Compound; Symmetry; System; Method; Remark; Result
Sb₂TeSe₂; R3̄m; orbitals: Sb Se Te; r2SCAN+D4; -; "share of Te p at the top of a free layer's filled states 23 %; share of Sb s at the bottom of a free layer's empty states 0.00 %; share of Sb p at the bottom of a free layer's empty states 73 %; share of Se s at the bottom of a free layer's empty states 8 %; share of Se p at the bottom of a free layer's empty states 1 %; share of Te s at the bottom of a free layer's empty states 14 %"
Li₂₄RuNb₇O₃₂; R3m; -; r2SCAN; the magnetic order is undecided; magnetic moment 0.05 μB/atom